Computed values

We ran r2SCAN on MgBeZn4Se6 [P3m1] and found that its wavenumber of the lowest-lying optical phonon at the Brillouin zone centre (negative if imaginary) is 31.96 cm⁻¹, its average κ_L at 300 K is 10.73 W/m·K, its basal-plane (⊥ c) lattice thermal conductivity at T = 300 K is 12.13 W/m·K and its isotopically pure lattice thermal conductivity κ_pure at 300 K, averaged over x, y and z is 11.20 W/m·K. When SrNbNiAs2 [I-4m2] is calculated with r2SCAN, the wavenumber of the lowest-lying optical phonon at the Brillouin zone centre (negative if imaginary) is 75.00 cm⁻¹.